DFT results

| crystal | symmetry | method | result |
|---|---|---|---|
| triclinic MnSb₂H₄F₁₆ | P-1 | r²SCAN+U+rVV10 | effective mass of holes at 2° to the bc-plane normal 42 m₀; hole effective mass m_h* at 2° from [010] 45 m₀ |
| trigonal RbCrGe₂Cl₈ | P-3 | r²SCAN+U+rVV10 | hole effective mass in the ab plane 4.4 m₀; m*_h,∥c 2.3 m₀ |
| triclinic C₈H₂₀Cl₂N₂O₃Pt | P-1 | r²SCAN+rVV10 | m_h* at 2° from [011] 13 m₀; m_h* at 25° from [110] 24 m₀ |
| monoclinic C₁₀H₉ClN₂O₄ | Pc | r²SCAN+rVV10 | m*_h,∥c 1.4 m₀; hole mass along the b-axis 3.4 m₀ |
| triclinic Ca₃GeSi₂O₉ | P-1 | r2SCAN meta-GGA | hole mass 8° off the ab-plane normal 4.9 m₀; hole effective mass m_h* at 3° from [010] 11 m₀; hole effective mass m_h* at 8° from [100] 12 m₀ |
| tetragonal Cs₂GeBr₂Cl₄ | I4/mmm | r²SCAN+rVV10 | hole effective mass in the ab plane 2.6 m₀; m*_h,∥c 1.2 m₀ |
| triclinic KVH₂Cl₈ | P-1 | r²SCAN+rVV10 | m_h* at 12° from [1−10] 1.9 m₀; m_h* at 11° from [110] 2.3 m₀; hole effective mass perpendicular to the ab plane 28 m₀ |
| monoclinic Au(H₅O₂)(NO₃)₄·H₂O | C2/c | r²SCAN+rVV10 | hole mass 17° off the ab-plane normal 15 m₀; hole effective mass m_h* at 17° from [100] 33 m₀; hole mass along the b-axis 45 m₀ |
| monoclinic RbFeCl₃ | C2/c | r²SCAN+U | hole mass along the b-axis 29 m₀ |
| K2MgZr2Se6 | C2/m | r²SCAN+rVV10 | hole mass along the b-axis 0.41 m₀; hole effective mass along a 0.45 m₀; hole effective mass perpendicular to the ab plane 12 m₀ |
| monoclinic PaSiO₄F | C2/m | r2SCAN meta-GGA | hole mass 18° off the ab-plane normal 1.2 m₀; hole effective mass m_h* at 18° from [100] 3.1 m₀; hole mass along the b-axis 7.6 m₀ |
| orthorhombic Cs₂Cu₂HfTe₄ | C222 | r²SCAN+rVV10 | hole mass along the b-axis 0.62 m₀; m*_h,∥c 1.9 m₀; hole effective mass along a 1.9 m₀ |
| tetragonal Cu₂InGaSe₄ | I-4 | r2SCAN meta-GGA | hole effective mass in the ab plane 0.81 m₀; m*_h,∥c 0.77 m₀ |
| monoclinic vanadium dioxide | C2/m | r²SCAN+U | hole mass along the b-axis 0.66 m₀; effective mass of holes at 19° to the bc-plane normal 1.6 m₀; effective hole mass along a direction tilted 19° from the c axis 4.2 m₀ |
| corundum-type indium sulfide | - | r2SCAN meta-GGA | hole effective mass in the ab plane 0.94 m₀; m*_h,∥c 1.1 m₀ |
| orthorhombic Na₂V₃O₅(PO₄)₂ | Pccn | r²SCAN+U | hole mass along the b-axis 21 m₀; hole effective mass along a 27 m₀ |